formula & space group & case & method & E_strain [meV/atom] & ⟨σ∥⟩ (tension positive) [GPa] \\
\hline
WMoN4 & P-6m2, #187 & +3% biaxial strain in the (11-20) plane & CHGNet 0.3.0 (machine-learned potential) & 16.80 & 9.172 \\